When the reaction Rh(cod)(Cp)* → Rh(Cp)* + cod* on Rh(111) precovered with 5.1 O per nm² (1.57 nm² cell, cod: 1,5-cyclooctadiene) is calculated with optB88-vdW//rev-vdW-DF2 (remark: the same calculation in rev-vdW-DF2 missed its lab check on clean surfaces' barriers; DFT didn't follow the whole path), the activation barrier from the adsorbed reactant is 1.42 eV. When the reaction CHNH2* → CNH2* + H* on Si-terminated C49-TiSi2(021) (axes a < c < b) is calculated with rev-vdW-DF2 (remark: this method missed its lab check), the activation barrier from the adsorbed reactant is 0.85 eV.